{"compound": "trigonal ordered Mg0.5Zn0.5O", "space_group": "P3m1", "system": "O_{i}^×, 36-atom cell, μ_i = μ_i(pure element)", "method": "DFT-PBEsol", "formation energy [eV]": 1.44}
{"compound": "HfMoN2", "space_group": "P-6m2", "system": "neutral Hf-on-Mo antisite, 36-atom cell, from the pure elements", "method": "DFT-PBEsol", "remark": "doubtful", "formation energy [eV]": -4.15}
{"compound": "monoclinic ordered Hf0.25Ti0.75O2", "space_group": "Pm", "system": "V_{O}^× (site 5 of 8), 24-atom cell, μ_i = μ_i(pure element)", "method": "DFT-PBE", "remark": "doubtful: it includes the strain energy of another functional's geometry", "formation energy [eV]": 5.71}
{"compound": "rhombohedral thallium bismuth sulfide (TlBiS2)", "space_group": "R-3m", "system": "Bi_{Tl}^×, (0001) biaxial strain ε = +1.5%, 28-atom cell, relative to the pure elements", "method": "RPBE", "remark": "doubtful: it includes the strain energy of another functional's geometry", "formation energy [eV]": 1.18}